Computed values

## BaSrAl2F10 (Imm2)
r²SCAN results
computed E_gap: 6.38 eV

## Sc6Bi4SeS (C2, no. 5)
GGA-PBEsol results
computed E_gap: 0.00 eV

## L12 FePd3, spin-polarized, FM
GGA-PBEsol results
computed E_gap: 0.00 eV
expt.: FePd3 (Pm-3m): band gap = 0 eV (a metal, no gap)

## Mo4AlGeC2 (P-6m2, no. 187), (10-10) in-plane biaxial strain of +1.2%
HSE results
computed E_gap: 0.00 eV

## Sc5Bi4Se (I4/m, no. 87)
r²SCAN results
computed E_gap: 0.00 eV

## C12H4I4O2S4 (P-1, no. 2)
rVV10 results
computed E_gap: 0.00 eV

## CoAg2Cu (P4/mmm)
HSE results
computed E_gap: 0.00 eV

## C4H10F4SnS2 (P21/c, no. 14)
MGGAC results
computed E_gap: 5.34 eV

## ZrRuSi (P-62m, no. 189), uniaxial ε_[11-20] = +4.5%, ε⊥ = 0
LDA results
computed E_gap: 0.00 eV
expt.: unstrained ZrRuSi (Fe2P type, P-62m): band gap = 0 eV (a metal, no gap)

## tetragonal zircon BiVO4 (I41/amd), +0.75% uniaxial strain along [001]
HSEsol results
computed E_gap: 3.79 eV

## Cd3HgS4 (Amm2, no. 38)
HSE results
computed E_gap: 1.76 eV

## Cd2TaN3 (C2/m, no. 12), uniaxial ε_[100] = +2.4%, ε⊥ = 0
M05 results
computed E_gap: 2.66 eV

## HfTiSi2C4 (P3m1, no. 156)
GGA-PBEsol results
computed E_gap: 0.93 eV

## Fr4NaAg3S4 (C2/m), at 4 GPa
HSE results
computed E_gap: 2.83 eV

## RbK4AgAs2 (R-3m, no. 166)
LAK results
computed E_gap: 1.17 eV

## Sr2CaRhS6 (P21/c)
HSE results
computed E_gap: 0.00 eV